Computed values

DD-r2SCANH with spin-orbit coupling run on SnGa4O7 (Pmn21) finished: calculated bandgap energy = 5.1 eV
PBEsol+DMFT at 600 K with a fixed double counting, paramagnetic run on antiperovskite InTi3N finished: energy gap from paramagnetic DMFT = 0.0 eV, DMFT mass enhancement = 1.34, DMFT electronic specific heat coefficient per formula unit = 14.8 mJ/(mol K²), largest unscreened (instantaneous) local moment along one axis within DMFT = 1.62 μ_B, largest screened local moment along one axis from paramagnetic DMFT = 0.30 μ_B
PBEsol+DMFT at 600 K with a fixed double counting, paramagnetic run on Al3Fe7 (C2/m) finished: energy gap from paramagnetic DMFT = 0.0 eV, largest unscreened (instantaneous) local moment along one axis within DMFT = 2.41 μ_B, largest screened local moment along one axis from paramagnetic DMFT = 1.97 μ_B
r²SCAN run on MnCu4Se4 (I-42m) finished: volume = 19 Å3/atom
HSE06 run on PbCaSe2 (P4/mmm) finished: calculated Eg^dir = 1.02 eV
r2SCAN+rVV10 run on Ca4Sb2Te (I-42d) finished: enthalpy of formation = -1.4 eV/atom
r²SCAN run on aluminum (Al) (P6/mmm) finished: modulus of elasticity in shear = 23 GPa, elastic modulus = 60 GPa [experiment: Al (Fm-3m): shear modulus = 25 GPa (approximate), Young's modulus = 70 GPa (bulk)]
r²SCAN run on VAgCl5 (P-1) finished: bulk modulus B0 = 16 GPa